| compound | space group | case | method | result | experiment |
|---|---|---|---|---|---|
| ZnGeO3 (1 0 0) surface | C2/m | - | DFT-PBEsol | ionization energy 7.04 eV | - |
| WSi2N4 | R3m | - | r²SCAN+rVV10 | formation energy -1.16 eV/atom | - |
| MnNd3Si5 | P-62m | - | DFT-r2SCAN | bulk modulus K 93 GPa | - |
| V | Pm-3m | NM calculation | DFT-r2SCAN | crystallographic density D_x 6.32 g/cm³; cohesive energy of the solid 4.62 eV/atom; N(E_F) 1.61 per eV per atom | V (cubic, Im-3m): density = 6110 kg/m³, or 6.11 g/cm³ (298 K); V (phase not stated): cohesive energy = 5.34 eV per atom (standard atomization enthalpy) |